RPBE on rescaled r2SCAN geometries run on Mo (Im-3m), Ti-B pair (Ti on Mo's site and interstitial B), 108-site supercell, 2.23 Å apart, sharing 2 host neighbours, B beside 5 Mo (remark: not checked against measurements; the interaction reaches far, so further shells and periodic images may matter) finished: pair binding energy (positive when binding is favorable) = 0.017 eV
DFT (r2SCAN) run on NiSi (Pnma), Al-C pair (Al on Si's site and C off-centre on a vacant Ni site), MnP type structure, 96-site supercell, 4.11 Å apart, on lattice sites 4.09 Å apart, sharing 1 host neighbour, C beside 4 Si and 1 Ni (remark: not checked against measurements; may include binding to the vacancy beside C; the interaction reaches far, so further shells and periodic images may matter) finished: pair binding energy (positive when binding is favorable) = 0.080 eV
PBEsol on rescaled r2SCAN geometries run on Ru (P63/mmc, No. 194), interstitial-substitutional C-Cl pair, with Cl replacing Ru and displaced from the ideal lattice site,, 96-site supercell (remark: not checked against measurements; may include binding to the vacancy beside Cl; the interaction reaches far, so further shells and periodic images may matter) finished: binding energy of the lowest-energy configuration found (positive = attractive) = 0.556 eV